Calculated properties

Calculations on Rb3Mo2Cl9 (P6_3/mmc, #194) with r2SCAN+U+rVV10 yield an energy of formation of -1.77 eV per atom.
With r2SCAN+rVV10, we obtain for SrCa4O5 (R-3m, #166) an energy of formation of -3.21 eV per atom.
Calculations on Ag3BiSe4 (C2/m) with r2SCANh yield an energy of formation of -0.18 eV per atom.
With r2SCAN meta-GGA, we obtain for In2TeS4 (P4_2/mcm, #132) an energy of formation of -0.49 eV per atom.